{"formula": "Ag2ZnSiTe4", "sg": "I-42m", "case": "electrons", "xc": "HSE06 + SOC", "thermoelectric power at 300 K and a carrier density of 1e+18 cm⁻³ [μV K⁻¹]": -247, "thermoelectric power at 300 K and a carrier density of 1e+19 cm⁻³ [μV K⁻¹]": -130, "thermoelectric power at 300 K and a carrier density of 1e+20 cm⁻³ [μV K⁻¹]": -65}
{"formula": "K2NaBP2", "sg": "C2/m, #12", "case": "hole-type charge carriers", "xc": "r2SCAN + SOC", "thermoelectric power at 300 K and a carrier density of 1e+18 cm⁻³ [μV K⁻¹]": 617, "thermoelectric power at 300 K and a carrier density of 1e+19 cm⁻³ [μV K⁻¹]": 419, "thermoelectric power at 300 K and a carrier density of 1e+20 cm⁻³ [μV K⁻¹]": 229, "thermoelectric power at 300 K and a carrier density of 1e+21 cm⁻³ [μV K⁻¹]": 60}